Computed values

Sm2O3 [P-3m1] by r2SCAN => mean Bader effective charge Q_B of Sm 2.14 e, mean Bader effective charge Q_B of O -1.43 e